PBE+D3(BJ) run on Sn4S5Se3 (space group Cm) (remark: doubtful) finished: m_e* = 0.33 m_e
LDA run on CdSiAs2 (space group I-42d), on the lattice of ZnSiAs2 finished: m_e* = 0.30 m_e
GGA-PBE run on rutile germanium dioxide finished: m_e* = 0.23 m_e
BLYP run on monoclinic InGaScAlO6 (space group Cm), +2.4% biaxial strain parallel to (001) finished: m_e* = 0.33 m_e
mBJ run on orthorhombic GaAl2B2As5 (space group Imm2), uniaxial strain ∥ [100]: -3% finished: m_e* = 0.39 m_e
LDA run on triclinic Be4I5Br3 (space group P1), -1% biaxial strain parallel to (001) finished: m_e* = 0.45 m_e
r²SCAN run on Li4GeCO6 (space group C2), at 8 GPa (remark: doubtful) finished: m_e* = 1.52 m_e
r²SCAN run on MgZnW2O8 (space group P2), +1% biaxial strain in the (001) plane finished: m_e* = 1.69 m_e
PW91 run on monoclinic MgZnO2 (space group Cm), uniaxial strain ∥ [001]: +3% finished: m_e* = 0.26 m_e
GGA-PBEsol run on β-lithium sulfate finished: m_e* = 0.64 m_e
GLLB-SC run on orthorhombic KYSn2O6 (space group Amm2) finished: m_e* = 0.27 m_e
r²SCAN run on ScLaAl2O6 (space group P-3m1) finished: m_e* = 2.33 m_e
GGA-PBEsol run on rhombohedral HgB2ZrO6 (space group R-3) finished: m_e* = 0.80 m_e
GGA-PBE run on hexagonal Zn4InGaO7 (space group P6_3/mmc) finished: m_e* = 0.16 m_e
GGA-PBEsol run on hexagonal InGaS2 (space group P-6m2) finished: m_e* = 0.15 m_e
vdW-DF-cx run on LaYSc2O6 (space group Cm) finished: m_e* = 1.37 m_e
GGA-PBEsol run on thortveitite-type scandium disilicate, (001) in-plane biaxial strain of -3%, no out-of-plane cell relaxation finished: m_e* = 1.91 m_e
SCAN run on LaSnAlTiO6 (space group F-43m), +1% uniaxial strain along [111] (remark: doubtful: the cell isn't fully relaxed) finished: m_e* = 1.45 m_e
GGA-PBE run on InGaO3 (space group R3c), +1.5% biaxial strain in the (11-20) plane finished: m_e* = 0.16 m_e
r²SCAN run on monoclinic SnSi4Ge5 (space group Cm) finished: m_e* = 0.25 m_e
r²SCAN run on cubic perovskite PbSnO3 (space group Pm-3m) finished: m_e* = 0.27 m_e
PBE+D3(BJ) run on monoclinic Mg7ZnO8 (space group P2/m), external pressure of 1.5 GPa finished: m_e* = 0.34 m_e
LDA run on monoclinic ScInAlN3 (space group C2/m) finished: m_e* = 0.75 m_e
PBE+D3(BJ) run on AlB6N7 (space group Fmm2), at 4 GPa finished: m_e* = 0.50 m_e
GFN1-xTB (tight binding) run on trigonal molybdenum sulfide selenide (space group P-3m1) (remark: doubtful: it relaxed to a cell whose proportions differ from the given one's by over 8%) finished: m_e* = 0.79 m_e
GFN1-xTB (tight binding) run on WMoS3Se (space group R3m), -1.5% biaxial strain in the (0001) plane finished: m_e* = 0.86 m_e
GGA-PBEsol run on tetragonal HfZr3O8 (space group P-4m2), -0.8% biaxial strain parallel to (001) finished: m_e* = 0.85 m_e
TPSS run on monoclinic GaAlAs2 (space group Cm), uniaxial strain ∥ [100]: -0.8% (remark: doubtful) finished: m_e* = 0.09 m_e
PBEsol+D3 run on KO3Br (space group R3m) (remark: doubtful: it relaxed to a cell whose proportions differ from the given one's by over 8%) finished: m_e* = 0.55 m_e
LAK run on orthorhombic MgSnO2 (space group Imma), uniaxial strain ∥ [010]: -3.6% finished: m_e* = 1.13 m_e
GGA-PBEsol run on cubic Na6AsPO8 (space group P23) finished: m_e* = 0.46 m_e
r²SCAN run on trigonal In3AlP3As (space group P3m1), ε = +1.5% along [0001], all other strain components zero finished: m_e* = 0.09 m_e